First-principles data

[DFT-r2SCAN] Sr2LaAlO5 in P21/c, (10-2) surface: surface formation energy = 1.06 J/m^2
[DFT-HSE06] Ba₄H₁₀Ru in Cmmm: computed direct gap E_g^dir = 1.78 eV
[DFT-r2SCAN] BiFe₂GdO₆ in P2₁/m (remark: the magnetic order is undecided): magnetic moment per atom = 0.00 μB per atom
[DFT (LDA)] TaCr2 in Fd-3m, (331) surface, no spin: surface formation energy = 3.80 J/m^2
[DFT-HSE06] AuInSiTe₄ in P222: computed direct gap E_g^dir = 0.81 eV
[DFT-PBEsol] BaCuGe in P63/mmc: E_form = -0.36 eV atom⁻¹
[DFT-HSE06] MgMnO₆Te in P4₂nm, temperature: 300: 4ph share of the total scattering rate of heat-carrying phonons at 300 K (HSE06 phonon BTE) = 2.5 %, HSE06 BTE mean free path Λ_50 at 50% thermal conductivity accumulation at 300 K = 100.3 nm
[DFT-r2SCAN] Al₆Ga₆Nd₄Pd in Im3̄m: theoretical density = 6.28 g/cm3, ΔE vs. competing phases = 79 meV per atom, density of states at the Fermi energy = 0.26 per eV per atom